Calculated properties

formula & space group & case & functional & remark & result \\
\hline
tetragonal TlF (thallous fluoride) & P4/nmm, no. 129 & - & rVV10 & - & lowest optical phonon at the zone centre (negative if imaginary) 37.89 cm⁻¹ \\
monoclinic Cu1 Ga1 O4 Sn2 & C2/m, no. 12 & - & DFT-r2SCAN & - & calculated smallest direct gap 1.494 eV \\
MgBi2O6 & C2/m & - & DFT-r2SCAN & - & mean distance from the Bi site to its 5 nearest neighbours 2.082 Å \\
hexagonal AuCN (aurous cyanide) & P6mm, no. 183 & - & PET-OMAD-S+D3(BJ) (machine-learned potential) & doubtful: it relaxed to a cell whose proportions differ from the given one's by over 8% & volume 15 Å³/atom \\
rhombohedral Cd3 S3 Se2 Zn2 & R3m, no. 160 & - & DFT-HSE06 & - & calculated smallest direct gap 1.549 eV \\
orthorhombic Fe4 Ge1 Si3 Y2 & Amm2, no. 38 & (001) in-plane biaxial strain of -1.2% & DFT (LDA) & - & density of states within about 0.2 eV of the Fermi level 0.940 states/eV per atom \\
orthorhombic Lu3 Nb1 O7 & Cmcm, no. 63 & - & DFT-r2SCAN & - & hole mass (harmonic mean over directions) 3.191 m_e \\
tetragonal Al1 C1 Nb1 Sc2 & P4/mmm, no. 123 & - & DFT-r2SCAN & - & density of states within about 0.2 eV of the Fermi level 0.538 states/eV per atom; Drude plasma energy (mean over directions) 3.916 eV; Drude plasma energy (in the basal plane) 3.640 eV; Drude plasma energy (along c) 4.416 eV; resistivity times mean free path, ρλ (mean over directions) 14.53 10⁻¹⁶ Ω m²; resistivity times mean free path, ρλ (in the basal plane) 15.81 10⁻¹⁶ Ω m² \\